DFT results

DFT (r2SCAN) predicts that Rh1 Ta3 (Pm-3n) has a bulk modulus of 238 GPa.
DFT (r2SCAN) gives Ag8 Al3 La3 (C2/m) a bulk modulus of 78 GPa.